First-principles data

Al on Si's site next to N on Si's site in diamond cubic Si (Fd-3m) (charge 0, C3v symmetry, atom: the defect's Al, with 1 N and 3 Si as neighbours) was studied in DFT (r2SCAN), where its on-site force constant (stiffest axis, with all other atoms held) equals 10.5 eV/Å², its on-site force constant (middle axis, with all other atoms held) equals 10.4 eV/Å² and its on-site force constant (softest axis, with all other atoms held) equals 8.05 eV/Å².
An O–C defect pair (O_i–C_Si) in low quartz (silicon(IV) oxide) (charge 0, C1 symmetry, atom: the defect's C, with 4 O as neighbours) was studied in DFT (r2SCAN), where its on-site force constant (stiffest axis, with all other atoms held) equals 45.4 eV/Å², its on-site force constant (middle axis, with all other atoms held) equals 41.0 eV/Å² and its on-site force constant (softest axis, with all other atoms held) equals 39.1 eV/Å².
A H–Al defect pair (H_i–Al_Si) in 4H-carborundum (4H polytype, charge 0, Cs symmetry, atom: the defect's H, with 1 C and 1 Al as neighbours) was studied in DFT (r2SCAN), where its on-site force constant (stiffest axis, with all other atoms held) equals 30.8 eV/Å², its on-site force constant (middle axis, with all other atoms held) equals 5.78 eV/Å², its on-site force constant (softest axis, with all other atoms held) equals 1.49 eV/Å² and its harmonic zero-point energy with H less that with D equals 84 meV.